DFT results

[r²SCAN] excess carbon atom in a-Ru37Ta37N26, in one cell, at the most stable site, with nearby atoms Ru 2.05, Ru 2.12, Ta 2.13, Ru 2.16, Ta 2.29, Ta 2.29 Å away (remark: a learned potential made the glass): vibrational frequency of C in the fixed host (lowest of three modes) = 411 cm⁻¹, vibrational frequency of C in the fixed host (middle of three modes) = 536 cm⁻¹, vibrational frequency of C in the fixed host (highest of three modes) = 719 cm⁻¹
[rev-vdW-DF2] transition state for diffusion of C into the Si-terminated MnP-type RhSi(011) surface, axes b < a < c, 1.3 C atoms/nm², between its most stable site up to 2.15 Å deep and that 2.15 to 4.3 Å deep: vibrational frequency of C in the fixed host (lower of two modes across the path) = 372 cm⁻¹, vibrational frequency of C in the fixed host (higher of two modes across the path) = 479 cm⁻¹
[rev-vdW-DF2] interstitial carbon just below the Al/Ru-terminated (110) surface of RuAl, most stable subsurface site within 2.15 Å of the surface, 1.3 C per nm²: vibrational frequency of C in the fixed host (lowest of three modes) = 496 cm⁻¹, vibrational frequency of C in the fixed host (middle of three modes) = 530 cm⁻¹, vibrational frequency of C in the fixed host (highest of three modes) = 675 cm⁻¹